Computed values

1. Sr3Al2As4 [C2/c]: r2SCAN+rVV10 bulk modulus 51 GPa
2. MoO4Zn [P-1, No. 2], Zn-site Ga: the study of a defect in HSE06 (with r2SCAN's lattice and size correction) defect's donor level by HSE06, below the conduction-band bottom 0.81 eV, defect's acceptor level by HSE06, above the valence-band top 5.24 eV, defect's deepest level by HSE06, from the nearer band edge 0.81 eV
3. Ca2ZrTiGe2O10 [P-1]: HSE06 computed band gap 4.93 eV
4. O3W [P4/nmm, No. 129]: r2SCAN+U+rVV10 magnetic moment 0.00 μB/atom
5. Al2MgO4 spinel: HSE06 energy of the cheapest swap of two unlike atoms 0.54 eV
6. dhcp La, (0001) surface plane: r2SCAN+rVV10 surface energy 0.88 J/m2
7. BeP2Pb [I-42d, No. 122], (101) surface plane: r2SCAN surface energy 0.75 J/m2
8. Bi2SbTe [R-3m, No. 166]: r2SCAN+rVV10 shear modulus 11 GPa, Young's modulus 32 GPa
9. RbC4O4N3H2 [P2_1/c, No. 14]: r2SCAN shear modulus 8 GPa, Young's modulus 21 GPa
10. Cu2Ge3Hf3 [Cmcm, No. 63]: r2SCAN density 11.18 g/cm³, energy above competing phases 27 meV/atom, cohesive energy 5.37 eV/atom, states at Fermi level 0.43 per eV per atom
11. Cu3Fe2MgO8 [R-3m, No. 166]: r2SCAN+U shear modulus 61 GPa, Young's modulus 165 GPa
12. BiS6Sc3 [Pnma, No. 62]: r2SCAN+rVV10 magnetic moment 0.00 μB/atom